alpha-CTa₂; rVV10; DOS within ~0.4 eV of EF 0.284 states/eV per atom
Ge₂MoSi₂W (space group P4/mmm, tetragonal), neutral antisite silicon on the molybdenum sublattice (Si(Mo)), periodic cell with 24 atoms; r2SCAN+SOC; DOS within ~0.4 eV of EF 0.294 states/eV per atom
Ga₅N₂P₂Sb (space group Cm, monoclinic); r2SCAN meta-GGA; DOS within ~0.4 eV of EF 0.119 states/eV per atom
Nb3S4 (space group P63/m), La substituting for Nb, 8.33% La; DFT (PBEsol); DOS within ~0.4 eV of EF 0.393 states/eV per atom
Hf₃IrMn₂ (space group P4/mmm, tetragonal), molybdenum substitutional on hafnium (Mo(Hf)) (next to 6 Hf and 8 Mn), 8.33% Mo doping; r2SCAN meta-GGA; DOS within ~0.4 eV of EF 0.622 states/eV per atom; net magnetic moment of the simulation cell (spin only) 0.000 Bohr magnetons; maximum local spin moment 0.000 Bohr magnetons
Au₆Mg (space group P4/mmm, tetragonal), neutral gold-site vacancy (V(Au)) (8-fold site), periodic cell with 28 atoms; vdW-DF-cx; DOS within ~0.4 eV of EF 0.266 states/eV per atom
S₂Se₆TaW₃ (space group Pmm2, orthorhombic), neutral antisite tungsten on the sulfur sublattice (W(S)), periodic cell with 24 atoms; r2SCAN+rVV10; DOS within ~0.4 eV of EF 0.093 states/eV per atom
AuCo₂Cu₃Sn₆ (space group P312, trigonal); DFT-LDA; DOS within ~0.4 eV of EF 0.521 states/eV per atom
CaP₂Pd₂ (space group P2/m, monoclinic), neutral antisite phosphorus on the palladium sublattice (P(Pd)) (site 2 of 2), periodic cell with 30 atoms; MS1; DOS within ~0.4 eV of EF 0.333 states/eV per atom
OZr₄ (space group R3̄, rhombohedral), neutral zirconium interstitial (Zrᵢ), periodic cell with 30 atoms; r2SCAN+SOC; DOS within ~0.4 eV of EF 0.660 states/eV per atom
BiCr₂O₈W (space group Cmmm, orthorhombic), neutral chromium-site vacancy (V(Cr)), periodic cell with 24 atoms; DFT (PBEsol); DOS within ~0.4 eV of EF 0.269 states/eV per atom; spin polarization near EF 71.80 %; net magnetic moment of the simulation cell (spin only) 4.001 Bohr magnetons; maximum local spin moment 1.885 Bohr magnetons
Pt₄Si₃Sr₂ (space group C2, monoclinic), neutral helium in an interstitial position (Heᵢ), periodic cell with 36 atoms; DFT (PBEsol); DOS within ~0.4 eV of EF 0.483 states/eV per atom